We ran DFT (r2SCAN) on K7SrAl8O15N in P-1 and found that its shear modulus is 44 GPa and its Young modulus is 110 GPa.
We ran r²SCAN+U+rVV10 on Co(PO2Cl2)Cl·H2O in P21/c and found that its shear modulus is 13 GPa and its Young modulus is 31 GPa.
When MoSn₇Cs₈I₈O₄₈ in C2 is calculated with DFT (r2SCAN), the shear modulus is 21 GPa and the Young modulus is 55 GPa.
We ran DFT (r2SCAN) on FeZnSi₂N₄ in P2₁ and found that its shear modulus is 111 GPa and its Young modulus is 284 GPa.
We ran DFT (r2SCAN) on Sc2Hf3Pt3Cu2Sn5 in C2 and found that its shear modulus is 68 GPa and its Young modulus is 172 GPa.
We ran r²SCAN+U on TaMn₂Li₃O₆ in Fddd and found that its shear modulus is 66 GPa and its Young modulus is 166 GPa.
We ran DFT (r2SCAN) on monoclinic hafnium molybdate in C2/c and found that its shear modulus is 48 GPa and its Young modulus is 126 GPa.
We ran DFT-PBEsol on Zn₂Rh₃Ca in P6/mmm and found that its shear modulus is 56 GPa and its Young modulus is 148 GPa.
We ran DFT (r2SCAN) on RuAcGe in P4/nmm and found that its shear modulus is 36 GPa and its Young modulus is 89 GPa.
We ran r²SCAN+rVV10 on LiBSe₂ in I4̄2d and found that its shear modulus is 31 GPa and its Young modulus is 80 GPa.
When SnLa₃LiTe₃ in Pm3̄m is calculated with r²SCAN+rVV10, the shear modulus is 27 GPa and the Young modulus is 69 GPa.
We ran DFT (r2SCAN) on HfCdBa₂O₅ in Pmm2 and found that its shear modulus is 55 GPa and its Young modulus is 143 GPa.